m-Hf₀.₅Zr₀.₅O₂ (1̄11) slab in vacuum (P21/c, 6 cation layers), Hf and Zr in alternate planes, with 2 H2O taken up on each face, doped with 1 Si for Hf per 44 Å² cell, dopants in the outermost cation layer at the face with the higher vacuum level before doping by LDA on r2SCAN+rVV10 geometries (remark: not checked against measurements; includes a lasting rearrangement of the host; sensitive to the arrangement of H) -> change on doping in the vacuum-level step (face with the higher vacuum level before doping minus face with the lower vacuum level before doping) -0.28 eV
a free-standing (001) film of 6 cation layers cut from polar orthorhombic (Pca21) Hf0.5Zr0.5O2, polar axis c, Hf and Zr in alternate planes, 1×2 cell, with 2 × (OH⁻ added on the positive face and H⁺ added on the negative face), doped with 1 Ta for Hf and 1 N for O per 53 Å² cell, dopants in the middle layers by LDA on r2SCAN+rVV10 geometries (remark: not checked against measurements; sensitive to the arrangement of H; its sign can depend on which middle layer the dopants took) -> change on doping in the vacuum-level step (polarization's positive face minus polarization's negative face) -0.05 eV
substrate-free film of 7 cation layers cut parallel to (0001) from a wurtzite-type AlN crystal (P63mc), 2×2 cell, 3 OH⁻ on the positive face and 3 H⁺ on the negative face, 1 Lu substituting Al per 33 Å² cell, dopants in the outermost cation layer of the negative face by LDA on r2SCAN+rVV10 geometries (remark: not checked against measurements; sensitive to the arrangement of H) -> change on doping in the vacuum-level step (polarization's positive face minus polarization's negative face) -0.31 eV
unsupported 6-cation-layer ZrO₂ (101) slab cleaved from the tetragonal P42/nmc phase, indexed on a 3.6 × 3.6 × 5.2 Å cell, with 2 H2O taken up on each face, doped with 1 Sr for Zr and 1 O vacancy per 45 Å² cell, dopants in the second cation layer by r2SCAN on r2SCAN+rVV10 geometries (remark: not checked against measurements; includes a lasting rearrangement of the host; sensitive to the arrangement of H) -> change on doping in the vacuum-level step (face near the dopants minus far face) -0.85 eV
a free-standing (111) film of 6 cation layers cut from polar orthorhombic (Pca21) HfO2, polar axis c, with 1 × (OH⁻ added on the positive face and H⁺ added on the negative face), doped with 2 Gd for Hf and 1 O vacancy per 45 Å² cell, dopants in the outermost cation layer at the polarization's negative face by r2SCAN+rVV10 (remark: not checked against measurements; includes a lasting rearrangement of the host; sensitive to the arrangement of H) -> change on doping in the vacuum-level step (polarization's positive face minus polarization's negative face) 1.00 eV
substrate-free film of 7 cation layers cut parallel to (0001) from a wurtzite-type ZnO crystal (P63mc), 2×2 cell, with 2 × (OH⁻ added on the positive face and H⁺ added on the negative face), doped with 1 Ga for Zn and 1 N for O per 36 Å² cell, dopants in the outermost cation layer at the polarization's negative face by r2SCAN on r2SCAN+rVV10 geometries (remark: not checked against measurements; sensitive to the arrangement of H) -> change on doping in the vacuum-level step (polarization's positive face minus polarization's negative face) 0.01 eV
a free-standing (001) film of 6 cation layers cut from polar orthorhombic (Pca21) ZrO2, polar axis c, 1×2 cell, with 2 × (OH⁻ added on the positive face and H⁺ added on the negative face), doped with 2 Y for Zr and 1 O vacancy per 53 Å² cell, dopants in the middle layers by r2SCAN on r2SCAN+rVV10 geometries (remark: not checked against measurements; the doped film is only metastable; includes a rearrangement of a face; sensitive to the arrangement of H; its sign can depend on which middle layer the dopants took) -> change on doping in the vacuum-level step (polarization's positive face minus polarization's negative face) -1.39 eV
a free-standing (001) film of 6 cation layers cut from polar orthorhombic (Pca21) ZrO2, polar axis c, 1×2 cell, with 2 × (OH⁻ added on the positive face and H⁺ added on the negative face), doped with 1 N for O and 1 F for O per 53 Å² cell, dopants in the middle layers by LDA on r2SCAN+rVV10 geometries (remark: not checked against measurements; sensitive to the arrangement of H; its sign can depend on which middle layer the dopants took) -> change on doping in the vacuum-level step (polarization's positive face minus polarization's negative face) -0.12 eV
polar o-phase (Pca21) Hf₀.₅Zr₀.₅O₂ (001) film with 6 layers of metal ions and vacuum on both sides, c polar axis, Hf and Zr ordered in alternate planes, 1×2 lateral cell, 2 pairs of OH⁻ (positive face) and H⁺ (negative face), 2 Dy at Hf sites plus 1 O vacancy per 53 Å² cell, dopants in the innermost layers by LDA on r2SCAN+rVV10 geometries (remark: not checked against measurements; includes the doped film's leaving its phase; includes a move of the O vacancy to the surface; sensitive to the arrangement of H; its sign can depend on which middle layer the dopants took) -> change on doping in the vacuum-level step (polarization's positive face minus polarization's negative face) -2.73 eV
polar o-phase (Pca21) Hf₀.₅Zr₀.₅O₂ (100) film with 6 layers of metal ions and vacuum on both sides, polarization along c, Hf and Zr in alternating planes, 1×2 cell, clean surfaces, 1 Zn substituting for Hf and 1 O vacancy per 51 Å² cell, dopants in the central layers by LDA on r2SCAN+rVV10 geometries (remark: not checked against measurements; the doped film is only metastable; includes a rearrangement of a face; its sign can depend on which middle layer the dopants took) -> change on doping in the vacuum-level step (face with the higher vacuum level before doping minus face with the lower vacuum level before doping) 0.06 eV
polar o-phase (Pca21) Hf₀.₅Zr₀.₅O₂ (001) film with 6 layers of metal ions and vacuum on both sides, polar axis c, Hf and Zr in alternating planes, 1×2 cell, with 2 OH⁻ on the positive face and 2 H⁺ on the negative face, doped with 2 In for Hf and 1 O vacancy per 53 Å² cell, dopants in the outermost cation layer at the negative face by PBEsol on r2SCAN+rVV10 geometries (remark: not checked against measurements; includes a lasting rearrangement of the host; sensitive to the arrangement of H) -> change on doping in the vacuum-level step (polarization's positive face minus polarization's negative face) -0.07 eV
m-HfO₂ (1̄11) slab in vacuum (P21/c, 6 cation layers), bare, doped with 2 N for O and 1 O vacancy per 44 Å² cell, dopants in the second cation layer by r2SCAN on r2SCAN+rVV10 geometries (remark: not checked against measurements; includes a move of the O vacancy to the surface) -> change on doping in the vacuum-level step (face near the dopants minus far face) -0.55 eV
unsupported 6-cation-layer ZrO₂ (101) slab cleaved from the tetragonal P42/nmc phase, indexed on a 3.6 × 3.6 × 5.2 Å cell, with 2 H2O taken up on each face, doped with 2 La for Zr and 1 O vacancy per 45 Å² cell, dopants in the second cation layer by r2SCAN+rVV10 (remark: not checked against measurements; includes a lasting rearrangement of the host; sensitive to the arrangement of H) -> change on doping in the vacuum-level step (face near the dopants minus far face) -0.70 eV
polar o-phase (Pca21) ZrO₂ (111) film with 6 layers of metal ions and vacuum on both sides, polar axis c, with 1 × (OH⁻ added on the positive face and H⁺ added on the negative face), doped with 1 Ti for Zr per 46 Å² cell, dopants in the outermost cation layer at the polarization's negative face by LDA on r2SCAN+rVV10 geometries (remark: not checked against measurements; sensitive to the arrangement of H) -> change on doping in the vacuum-level step (polarization's positive face minus polarization's negative face) -0.11 eV
polar o-phase (Pca21) HfO₂ (111) film with 6 layers of metal ions and vacuum on both sides, polar axis c, with 1 × (OH⁻ added on the positive face and H⁺ added on the negative face), doped with 1 Ti for Hf per 45 Å² cell, dopants in the outermost cation layer at the polarization's negative face by LDA on r2SCAN+rVV10 geometries (remark: not checked against measurements; sensitive to the arrangement of H) -> change on doping in the vacuum-level step (polarization's positive face minus polarization's negative face) -0.10 eV
a free-standing (-111) film of 6 cation layers cut from monoclinic (P21/c) Hf0.5Zr0.5O2, Hf and Zr in alternate planes, with 2 H2O taken up on each face, doped with 2 La for Hf and 1 O vacancy per 44 Å² cell, dopants in the outermost cation layer at the face with the higher vacuum level before doping by r2SCAN on r2SCAN+rVV10 geometries (remark: not checked against measurements; includes a lasting rearrangement of the host; sensitive to the arrangement of H) -> change on doping in the vacuum-level step (face with the higher vacuum level before doping minus face with the lower vacuum level before doping) -0.37 eV
polar o-phase (Pca21) HfO₂ (111) film with 6 layers of metal ions and vacuum on both sides, P along c, 1 × (+OH⁻ positive face, +H⁺ negative face), 2 Y-for-Hf substitution and 1 V_O per 45 Å² surface cell, dopants in the inner middle layers by r2SCAN on r2SCAN+rVV10 geometries (remark: not checked against measurements; sensitive to the arrangement of H; its sign can depend on which middle layer the dopants took) -> change on doping in the vacuum-level step (polarization's positive face minus polarization's negative face) 0.02 eV
polar o-phase (Pca21) Hf₀.₅Zr₀.₅O₂ (100) film with 6 layers of metal ions and vacuum on both sides, polarization along c, Hf and Zr in alternating planes, 1×2 cell, clean surfaces, 1 Ca substituting for Hf and 1 O vacancy per 51 Å² cell, dopants in the central layers by LDA on r2SCAN+rVV10 geometries (remark: not checked against measurements; the doped film is only metastable; includes a rearrangement of a face; its sign can depend on which middle layer the dopants took) -> change on doping in the vacuum-level step (face with the higher vacuum level before doping minus face with the lower vacuum level before doping) -0.19 eV
a free-standing (001) film of 6 cation layers cut from polar orthorhombic (Pca21) Hf0.5Zr0.5O2, polar axis c, Hf and Zr in alternate planes, 1×2 cell, with 2 × (OH⁻ added on the positive face and H⁺ added on the negative face), doped with 1 Mg for Hf and 1 O vacancy per 53 Å² cell, dopants in the outermost cation layer at the polarization's positive face by LDA on r2SCAN+rVV10 geometries (remark: not checked against measurements; sensitive to the arrangement of H) -> change on doping in the vacuum-level step (polarization's positive face minus polarization's negative face) 0.28 eV
unsupported 6-cation-layer ZrO₂ (101) slab cleaved from the tetragonal P42/nmc phase, indexed on a 3.6 × 3.6 × 5.2 Å cell, with 2 H2O taken up on each face, doped with 1 Si for Zr per 45 Å² cell, dopants in the second cation layer by r2SCAN+rVV10 (remark: not checked against measurements; sensitive to the arrangement of H) -> change on doping in the vacuum-level step (face near the dopants minus far face) 0.30 eV
unsupported 6-cation-layer HfO₂ (101) slab cleaved from the tetragonal P42/nmc phase, indexed on a 3.6 × 3.6 × 5.2 Å cell, with 2 H2O taken up on each face, doped with 1 La for Hf and 1 interstitial H per 45 Å² cell, dopants in the outermost cation layer at the face with the lower vacuum level before doping by PBEsol on r2SCAN+rVV10 geometries (remark: not checked against measurements; includes the doped film's leaving its phase; sensitive to the arrangement of H) -> change on doping in the vacuum-level step (face with the higher vacuum level before doping minus face with the lower vacuum level before doping) 2.29 eV
unsupported 6-cation-layer Hf₀.₅Zr₀.₅O₂ (101) slab cleaved from the tetragonal P42/nmc phase, indexed on a 3.6 × 3.6 × 5.2 Å cell, Hf and Zr in alternate planes, with 2 H2O taken up on each face, doped with 2 Y for Hf and 1 O vacancy per 45 Å² cell, dopants in the outermost cation layer at the face with the higher vacuum level before doping by r2SCAN on r2SCAN+rVV10 geometries (remark: not checked against measurements; sensitive to the arrangement of H) -> change on doping in the vacuum-level step (face with the higher vacuum level before doping minus face with the lower vacuum level before doping) -1.64 eV